{"compound": "MoNi3O10Te2", "space_group": "P212121, No. 19", "method": "HSE06", "sizes of the largest moments within atomic spheres (Ni) [μB]": 1.71}
{"compound": "Cs4FeO4", "space_group": "P21/c", "method": "r²SCAN+U", "field gradient Vzz (Fe) [×10²¹ V/m²]": 2.10, "field gradient's asymmetry (Fe)": 0.43}
{"compound": "FeHf2Sc", "space_group": "Cmcm, No. 63", "method": "r²SCAN", "bulk modulus [GPa]": 94}
{"compound": "SrAgAu", "space_group": "Pnma", "method": "r²SCAN", "electrons per atom (filled shells, Ag 4d)": 9.9, "band centre from the Fermi level (filled shells, Ag 4d) [eV]": -4.89, "electrons per atom (filled shells, Au 5d)": 9.8, "band centre from the Fermi level (filled shells, Au 5d) [eV]": -4.55}
{"compound": "FeRh3Zr8", "space_group": "C222, No. 21", "method": "r²SCAN", "field gradient Vzz (Fe) [×10²¹ V/m²]": 1.11, "field gradient's asymmetry (Fe)": 0.74}
{"compound": "CoNbO5Sr", "space_group": "C2/c, No. 15", "method": "r²SCAN+U", "distance to the next valence band of its spin [eV]": 0.00}
{"compound": "PdCuGe", "space_group": "C2/m", "method": "r²SCAN", "calculated band gap [eV]": 0.00}
{"compound": "Tm15S22", "space_group": "C2/m", "method": "r²SCAN", "daylight through a 10 nm film [%]": 87, "width of hyperbolic range [eV]": 0.39, "mean interband ε2 from 800 to 2500 nm": 1.2}